interstitial H in amorphous In2O3 (in cells of 150 atoms); DD-PBE0 (remark: a learned potential made the glass; leaves out levels buried in the valence band); std. dev. over sites of the occupied H KS level, charge -1 0.19 eV
H_i in a-In-Sn-O (In:Sn = 9:1); HISS (remark: a learned potential made the glass; leaves out levels buried in the valence band); std. dev. over sites of the occupied H KS level, charge -1 0.25 eV
H_i defect in amorphous In-W-Zn oxide, cation ratio In:W:Zn = 3:1:2; HSE06 (relaxed in HSE06) (remark: a learned potential made the glass; probably too shallow; leaves out levels buried in the valence band); std. dev. over sites of the occupied H KS level, charge -1 0.25 eV